## tetragonal NiMgO2 [P4/mmm]
PBEsol results
density of states within about 0.2 eV of the Fermi level: 0.420 states/eV per atom
mean Fermi velocity: 4.455 10⁵ m/s
largest spin moment on one atom: 0.072 μB

## orthorhombic TiMg [Cmme]
PBEsol results
density of states within about 0.2 eV of the Fermi level: 0.590 states/eV per atom
mean Fermi velocity: 3.024 10⁵ m/s
Drude plasma energy (mean over directions): 3.539 eV
resistivity times mean free path, ρλ (mean over directions): 19.16 10⁻¹⁶ Ω m²

## tetragonal CuPtTi4 [P4/mmm], using the Ti4PtAg cell parameters
r²SCAN results
density of states within about 0.2 eV of the Fermi level: 0.684 states/eV per atom

## tetragonal Ru3V2 [I4/mmm]
AM05 results
density of states within about 0.2 eV of the Fermi level: 0.815 states/eV per atom